Q: What does r²SCAN+SOC give for the (010) surface of VRh5 intermetallic [Cmmm] (film 22.5 angstroms in thickness)?
A: The density of states within about 0.2 eV of the Fermi level is 0.849 states/eV per atom.

Task: estimate the AM05 result for the (010) surface of Zr3C2O [C2/m] (film 14.7 angstroms in thickness).
Answer: density of states within about 0.2 eV of the Fermi level 0.339 states/eV per atom

Q: What does BLYP give for the (110) surface of Pd8Si2P [C2/m] (film 7.7 angstroms in thickness)?
A: The density of states within about 0.2 eV of the Fermi level is 0.398 states/eV per atom.

Task: estimate the r2SCAN result for the (11-20) surface of Ta2CN [P-6m2] (film 4.5 angstroms in thickness) (remark: doubtful).
Answer: density of states within about 0.2 eV of the Fermi level 0.663 states/eV per atom

Q: What does WC give for the (100) surface of calcium ruthenium cobalt silicide CaRuCoSi2 [I-4m2] (film 8.0 angstroms in thickness)?
A: The density of states within about 0.2 eV of the Fermi level is 0.677 states/eV per atom.

Task: estimate the r2SCAN result for Ru2CuAl6 intermetallic [C2/m].
Answer: density of states within about 0.2 eV of the Fermi level 0.188 states/eV per atom

Task: estimate the PBEsol result for Ga4NP2As [P3m1].
Answer: density of states within about 0.2 eV of the Fermi level 0.068 states/eV per atom

Q: What does r2SCAN give for the (001) surface of calcium tungsten nitride Ca2W2N5 [C2/m] (film 11.4 angstroms in thickness)?
A: The density of states within about 0.2 eV of the Fermi level is 0.245 states/eV per atom.

Q: What does vdW-DF-cx give for Rh7In3 intermetallic [C2/m]?
A: The density of states within about 0.2 eV of the Fermi level is 1.138 states/eV per atom.

Q: What does TM give for the barium gold gallium germanide BaAu2GaGe [P4/nmm]?
A: The density of states within about 0.2 eV of the Fermi level is 0.462 states/eV per atom.

Task: estimate the r²SCAN+rVV10 result for the (10-10) surface of TaNiGa [P-62m] (5.4 Å film).
Answer: density of states within about 0.2 eV of the Fermi level 0.936 states/eV per atom

Q: What does optB88-vdW give for the (10-10) surface of tantalum niobium carbide Ta2NbC3 [P-3m1] (film 10.9 angstroms in thickness)?
A: The density of states within about 0.2 eV of the Fermi level is 0.416 states/eV per atom.